Calculated properties

monoclinic In$_{9}$Rh$_{2}$ (P2$_{1}$/c)
functional: r²SCAN
density of states within about 0.4 eV of the Fermi energy: 0.290 states/eV per atom

trigonal PtY$_{3}$Mg$_{3}$Si$_{2}$ (P31m), substitutional As on the Si site, site fraction 1/12
functional: r2SCAN+D3(BJ)-ATM+SOC
density of states within about 0.4 eV of the Fermi energy: 0.319 states/eV per atom

CsCl-type RuV, substitutional Pd on the vanadium site, x_Pd = 6.25%
functional: GGA-PBEsol
density of states within about 0.4 eV of the Fermi energy: 1.234 states/eV per atom

ZrSb (Cmcm), neutral H interstitial, 36-atom cell
functional: r²SCAN
density of states within about 0.4 eV of the Fermi energy: 0.515 states/eV per atom

orthorhombic ordered W$_{0.5}$Mo$_{0.5}$ (Amm2)
functional: WC
density of states within about 0.4 eV of the Fermi energy: 0.598 states/eV per atom

Ca6MoO8 (I4/mmm)
functional: WC
density of states within about 0.4 eV of the Fermi energy: 0.254 states/eV per atom
spin polarisation in the vicinity of the Fermi level: 97.56 %
largest local magnetic moment (spin contribution): 1.411 μ_B

γ′-AlNi$_{3}$ (Pm$\bar{3}$m), substitutional Au on the Ni site, site fraction 1/24
functional: r2SCAN+rVV10
density of states within about 0.4 eV of the Fermi energy: 0.598 states/eV per atom
spin polarisation in the vicinity of the Fermi level: -51.44 %
total magnetic moment per cell: 6.623 μ_B
largest local magnetic moment (spin contribution): 0.405 μ_B

orthorhombic Zn$_{6}$Cu$_{5}$ (Immm), neutral Zn vacancy defect (11-fold site), calculated in a cell of 33 atoms
functional: vdW-DF3-opt1
density of states within about 0.4 eV of the Fermi energy: 0.267 states/eV per atom

orthorhombic Mo$_{6}$C$_{2}$AsP (Amm2)
functional: r²SCAN
density of states within about 0.4 eV of the Fermi energy: 0.675 states/eV per atom

tetragonal GaCu$_{2}$LaGe (I4mm), neutral Ga on the La site, calculated in a cell of 25 atoms
functional: GGA-PBEsol
density of states within about 0.4 eV of the Fermi energy: 0.403 states/eV per atom

Ti2Ni-type RhHf$_{2}$, neutral Rh vacancy defect, calculated in a cell of 24 atoms
functional: r2SCAN+SOC
density of states within about 0.4 eV of the Fermi energy: 0.836 states/eV per atom

monoclinic Ni$_{5}$Co$_{3}$ (P2/m), neutral Co on the Ni site (site 1 of 3), calculated in a cell of 32 atoms
functional: r²SCAN
density of states within about 0.4 eV of the Fermi energy: 0.928 states/eV per atom
spin polarisation in the vicinity of the Fermi level: -71.10 %
total magnetic moment per cell: 37.67 μ_B
largest local magnetic moment (spin contribution): 2.006 μ_B

orthorhombic Ti$_{4}$BN$_{2}$ (Cmcm), neutral Ti vacancy defect (next to 3 N), calculated in a cell of 42 atoms
functional: MVS
density of states within about 0.4 eV of the Fermi energy: 0.468 states/eV per atom

monoclinic BiInSc$_{4}$O (P2$_{1}$/m)
functional: GGA-PBEsol
density of states within about 0.4 eV of the Fermi energy: 0.787 states/eV per atom

orthorhombic SnCuNb (Pnma)
functional: BEEF-vdW
density of states within about 0.4 eV of the Fermi energy: 0.340 states/eV per atom

Ni6InSn (P-6m2)
functional: r²SCAN
density of states within about 0.4 eV of the Fermi energy: 1.059 states/eV per atom